DFT results

gas-phase reaction GaH2(NiPr2) → GaH2(NHiPr) + propene | PBE0-D3(BJ) (remark: not checked against measurements) | reaction enthalpy at 298 K: 71.3 kJ/mol | reaction entropy at 298 K and 1 bar: 191 J/(mol K)
beta-Si3N4 in P63/m, Au on Si's site, charge -3, Au relaxed off the site, no free-carrier scattering, 1e20 defects/cm³, 300 K, relaxation-time approximation | HSE06 (partly with r2SCAN force constants) + T-matrix and Boltzmann transport (remark: the same calculation in r2SCAN missed its lab check on dopants that give free carriers; the defect's scattering is probably a little low; this method makes the pure crystal's conductivity far too high) | phonon frequency (below which 50% of the heat is carried): 4.9 THz | phonon mean free path (below which 50% of the heat is carried): 45 nm
H interstitial in amorphous In-Ga-O (In:Ga = 3:1), H bound to a pair of In atoms at distances of 1.82 and 1.94 Å, q = -1, no O closer to H than the one at 2.36 Å | r2SCAN (remark: a learned potential made the glass; this method's wavenumbers just missed their lab check) | highest harmonic wavenumber of H: 1653 cm-1 | Bader charge of H: -0.43 e
amorphous SiO2 with 4.1 OH per nm², reaction [C4H10O3P]* + Ru(dmbd)(CO)3 → [C4H10O3P]Ru(dmbd)(CO)2* + CO (Ru(dmbd)(CO)3 = tricarbonyl(2,3-dimethylbutadiene)ruthenium) at a full inhibitor layer of butylphosphonic acid (bound by BuPO3H2 + OH* → PC4H10O3* + H2O; 3.4 per nm²), less one molecule per cell,, 1.45 nm² cell | optB88-vdW//r2SCAN+rVV10 (remark: not checked against measurements; one patch of a glass that a learned potential made; the reference layer relaxed to a lower form; the slab has a lower form) | reaction energy (from the separated reactants to the adsorbed products): 0.43 eV | reaction energy (from the separated reactants to the separated products): 0.71 eV
Cu in Fm3̄m, indium as a solute on the (111) face, substitutional In on a first-layer Cu site at the base of the {100}-microfaceted (A) step of unreconstructed (557), terrace width 12.4 Å, In spacing 7.6 Å along the step | PBEsol | height above the unrelaxed step edge: -1.52 Å | offset from the unrelaxed step edge towards the lower terrace: 1.63 Å | shortest In-Cu distance: 2.52 Å
m-HfO₂(010) with TiN(001) top and bottom electrodes and 7.5 additional O atoms per nm², O vacancy (2.1 Å into the monoclinic HfO2(010) from the electrode's outer plane; nearest its centre are O at 1.6 Å, O at 2.0 Å and Hf at 2.1 Å) in a stack | PBEsol on r2SCAN geometries (remark: atoms' shifts narrowly missed their lab check; one small model of the interface; includes a wider rearrangement of the stack) | initial-state O 1s binding-energy shift caused by the defect (one atom 1.6 Å from the defect's centre): 0.16 eV | initial-state O 1s binding-energy shift caused by the defect (one atom 2.0 Å from the defect's centre): 0.17 eV | initial-state Hf 4f binding-energy shift caused by the defect (one atom 2.1 Å from the defect's centre): 0.07 eV | initial-state O 1s binding-energy shift caused by the defect (one atom 2.3 Å from the defect's centre): 0.20 eV | initial-state Ti 2p binding-energy shift caused by the defect (one atom 2.4 Å from the defect's centre): -0.14 eV | initial-state O 1s binding-energy shift caused by the defect (one atom 2.5 Å from the defect's centre): 0.07 eV
amorphous InGaZnO_x (In/Ga/Zn molar ratio 3/1/2), O atom (neighbours Ga at 1.87 Å (which has 4 O), Zn at 1.96 Å (4 O), Zn at 2.04 Å (4 O), In at 2.17 Å (5 O)), undefected host, quenched structure no. 1 | r2SCAN ΔSCF (remark: not checked against measurements; a learned potential made the glass) | core-level O 1s binding-energy shift (relative to its element's mean in the defect-free film): 0.67 eV
gaseous Re(OH)2, name: dihydroxorhenium | binary-encounter-Bethe (BEB) theory on Hartree-Fock orbitals with an ωB97M-V threshold (remark: not checked against measurements; its ionization threshold is unsure; Hartree-Fock's electronic state may differ from DFT's; a ground state's spin is unsure) | total electron-impact ionization cross section at 70 eV: 8.51 Å² | total electron-impact ionization cross section at 100 eV: 8.49 Å² | total electron-impact ionization cross section at 200 eV: 7.07 Å² | total electron-impact ionization cross section at 500 eV: 4.33 Å² | total electron-impact ionization cross section at 1000 eV: 2.68 Å²
hydroxylated monoclinic HfO₂(1̄11) surface (2.3 terminal OH/nm², 2.3 bridging OH/nm²), Si atom (in Cl5Si2; bonded to 3 Cl and Si, and to O of the surface) of reacted Si2Cl6 (split into Cl5Si2 (on Hf and O) and Cl (on Hf)), areal coverage of 0.76 per square nanometer | PBEsol ΔSCF on r2SCAN+rVV10 geometries (remark: not checked against measurements; other products may be lower) | core-level Si 2p3/2 binding-energy shift (relative to Si bonded to 3 Cl and Si in gaseous Si2Cl6): -1.65 eV
amorphous ternary oxide containing indium and zinc in a mole ratio of 1 to 5, O atom (bonded to 1 In and 2 Zn; 3.80 Å from the defect) at interstitial H (charge +1; as a hydroxyl; nearest metals Zn at 2.4 Å, Zn at 2.5 Å, Zn at 2.6 Å, Zn at 2.6 Å and Zn at 2.7 Å) | r2SCAN (remark: not checked against measurements; a learned potential made the glass; includes a lasting rearrangement of the glass; without the cell's charged background, about 0.2 eV higher per unit of positive charge; with the core hole its sign may differ) | initial-state O 1s binding-energy shift (relative to its element's mean in the defect-free film): -0.84 eV | initial-state O 1s binding-energy shift (relative to the same atom without the defect): -0.09 eV
formation of OH* and C* from COH* on the Mo/N-terminated (001) facet of β-phase Mo₂N | RPBE//rev-vdW-DF2 | activation barrier from the adsorbed reactant: 0.08 eV
reaction 4 CoAl(s) + Co(Me-amd)2(g) → 4 AlN(s) + 5 Co(s) + 7/2 C(s) + 9/2 CH4(g), Me-amd: N,N'-dimethylacetamidinate | optB88-vdW//rev-vdW-DF2 (remark: this method missed its lab check, putting depositions too far uphill) | electronic reaction energy: -12.29 eV | reaction free energy with each gas at 1 bar (200 °C): -14.07 eV | reaction free energy with each gas at 1 bar (300 °C): -14.35 eV | reaction free energy with each gas at 1 bar (400 °C): -14.63 eV
wurtzite AlN alloyed with Mg at 8.33% of the metal sites and O at 8.33% of the non-metal sites, fully relaxed, single Al₄₄Mg₄N₄₄O₄ SQS, single domain | LDA (remark: not checked against measurements) | elastic constant C11: 370 GPa | elastic constant C12: 140 GPa | elastic constant C13: 113 GPa | elastic constant C33: 334 GPa | elastic constant C44: 108 GPa
gaseous AuMe3(CO) | PBE0-D3(BJ) | dipole moment: 1.13 D | HOMO energy: -6.80 eV | calculated HOMO-LUMO gap: 4.88 eV | zero-point energy: 308.3 kJ/mol | standard entropy at 298 K: 411 J/(mol K) | harmonic wavenumber of the strongest infrared band: 2217 cm-1
Y_W–V_S complex in free-standing monolayer 2H-WS₂ | r2SCAN+rVV10 (remark: such values missed their lab check) | transition level above valence band (+1/0): -0.09 eV | transition level below conduction band (+1/0): 2.06 eV | transition level relative to the vacuum level (+1/0): -6.04 eV | transition level above valence band (0/-1): 0.88 eV | transition level below conduction band (0/-1): 1.09 eV | transition level relative to the vacuum level (0/-1): -5.07 eV
perovskite BaTiO3, (110) film at +2% biaxial strain, space group Cm, pseudocubic axes a ≤ b | PBEsol (remark: not checked against measurements) | lattice constant a: 4.011 Å | lattice constant b: 4.012 Å | lattice constant c: 4.070 Å | volume per formula unit: 65.47 Å³ | mean bond angle at the anions that join octahedra: 170.5 degrees | largest deviation of a cell angle from 90°: 1.7 degrees
fluorite-type CoSi₂ in Fm3̄m, diffusion of the As_Si-V_Si complex, path: the lowest for long-range travel | PBEsol (remark: a rival form or path lies close; not checked against measurements) | lowest principal value of the saddle's elastic dipole less the ground state's orientation average (positive if it expands the crystal): -3.7 eV | middle principal value of the saddle's elastic dipole less the ground state's orientation average (positive if it expands the crystal): -2.2 eV | highest principal value of the saddle's elastic dipole less the ground state's orientation average (positive if it expands the crystal): 16.1 eV
clean (1̄11)-oriented monoclinic ZrO₂ surface, Hf atom (in Cl2Hf; bonded to 2 Cl, and to 3 O of the surface) of the adsorbed product of the step HfCl3* → HfCl2* + Cl* (earlier: HfCl4 dissociates at its bond to Cl), areal coverage of 0.75 per square nanometer | PBEsol ΔSCF on r2SCAN+rVV10 geometries (remark: not checked against measurements; the product may have lower forms; less sure for a transition metal in a compound) | core-level Hf 4f7/2 binding-energy shift (relative to Hf bonded to 4 Cl in gaseous HfCl4): -2.31 eV
GaN, potassium-on-gallium substitution, lowest-energy configuration for each charge state | HSE06 (remark: the spin is unsure; not checked against measurements) | change in formation energy at a hydrostatic volume change of -1.5% (charge 0): 287 meV | change in formation energy at a hydrostatic volume change of +1.5% (charge 0): -284 meV | change in formation energy at -2% biaxial strain in the (001) plane (charge 0): 579 meV | change in formation energy at +2% biaxial strain in the (001) plane (charge 0): -621 meV | change in formation energy at -1% strain under uniaxial stress along [100] in the most favourable orientation (charge 0): 94 meV | change in formation energy at +1% strain under uniaxial stress along [100] in the most favourable orientation (charge 0): -112 meV
(211)-oriented Al₃Ta surface in I4/mmm, outer planes as cut: Al/Al/Ta/Al at depths of 0.0/0.4/0.8/1.3 Å, axes: 3.8 × 3.8 × 8.6 Å | RPBE//rev-vdW-DF2 (remark: not checked against measurements) | surface energy (at mid-range chemical potentials): 1.95 J/m2
2H-WSe2 (P63/mmc) with Re on 4.17% of the W sites (6.7×10²⁰ cm⁻³), bulk layered crystal, periodic array of neutral dopants, at the undoped r2SCAN+rVV10 lattice, site symmetry mm2, no spin-orbit coupling | TASK on r2SCAN+rVV10 geometries (remark: not checked against measurements; another form is close in energy, and other methods may prefer it) | calculated mean energy of the majority-spin impurity band in the gap (above the valence band edge): 0.93 eV | calculated bottom of the majority-spin impurity band in the gap (above the valence band edge): 0.73 eV | calculated top of the majority-spin impurity band in the gap (above the valence band edge): 1.03 eV | filling of the majority-spin impurity band in the gap: 100 % | share on Re of the majority-spin impurity band in the gap: 33 % | share on Re's neighbors of the majority-spin impurity band in the gap: 14 %
clean NiAl(110) surface, Cl atom (bonded to Si; one of 2 alike) of intact adsorbed SiH2Cl2, areal coverage of 1.08 per square nanometer | r2SCAN ΔSCF on r2SCAN+rVV10 geometries (remark: not checked against measurements; partly dissociated, with a bond stretched by over 18%) | core-level Cl 2p3/2 binding-energy shift (relative to Cl bonded to Si in gaseous SiH2Cl2, after adding the adsorbate-free surface's work function): -2.44 eV | initial-state part of the Cl 2p3/2 shift (relative to Cl bonded to Si in gaseous SiH2Cl2, after adding the adsorbate-free surface's work function): 0.12 eV | final-state (screening) part of the Cl 2p3/2 shift (relative to Cl bonded to Si in gaseous SiH2Cl2, after adding the adsorbate-free surface's work function): -2.56 eV
polar o-Hf₀.₅Zr₀.₅O₂ with 6.25% of the cations replaced by Ge, one Hf₁₅Zr₁₅Ge₂O₆₄ quasi-random supercell as a single-domain (001) film, equibiaxial strain of -1%, Voigt axes set with 1 on the long axis and 3 on the polarization vector counted from the fluorite structure | r2SCAN+rVV10 (remark: not checked against measurements) | piezoelectric constant d33,f of a clamped film (along its normal): -3.62 pm/V
gas-phase dissociation nPrNH2 → nPr + NH2, parent molecule: propylamine | ωB97M-V//ωB97X-D3(BJ) (remark: not checked against measurements) | bond dissociation energy at 0 K: 3.61 eV